compound; symmetry; system; theory; remark; magnetic moment [μB/atom]
Co5Cu2; C2/m; -; v2-sregTM; -; 1.19
CrAs₂ (chromium arsenide); Cmc2₁; (110)-oriented surface, 8.8 Å film; r²SCAN; -; 0.82
Co₂Pt₂Cu intermetallic; Imm2; (110)-oriented surface, 8.5 Å film; SOGGA; -; 0.85
CoTeO₃; Pnma; -; PBEsol; not the ground state; 0.60
CsMnBiCl₆ (cesium manganese bismuth chloride); P312; (112̄0)-oriented surface, 10.2 Å film; HISS; -; 0.56
Fe₈Co₂Si (iron cobalt silicide); C2/m; -; HSE06; -; 2.35
Fe₂Pt₂Ni₅ intermetallic; C2/m; (001)-oriented surface, 12.5 Å film; PBEsol; -; 1.06
LaY₂Mn₄Sn₄ intermetallic; Immm; -; PBEsol; -; 1.13
IrCo₂NiGa₄ intermetallic; R3̄m; (101̄0)-oriented surface, 3.6 Å film; PBEsol; -; 0.18
K2MnI2Cl4; I4/mmm; -; r²SCAN; -; 0.33
Zr2O; -; (010) film, about 8 Å thick, with Ti for the outermost Zr; PBEsol+SOC; -; 0.39
BaMnRuP₂ (barium manganese ruthenium phosphide); I4̄m2; (100)-oriented surface, 5.8 Å film; r²SCAN; -; 0.56